{"compound": "ScAuGe", "space_group": "P63mc, No. 186", "system": "neutral Au-on-Sc antisite defect, 36-site supercell", "method": "rSCAN", "DOS within ~0.4 eV of EF [states/eV per atom]": 0.214}
{"compound": "Pd5In3", "space_group": "Pbam", "method": "DFT-LDA", "DOS within ~0.4 eV of EF [states/eV per atom]": 0.344}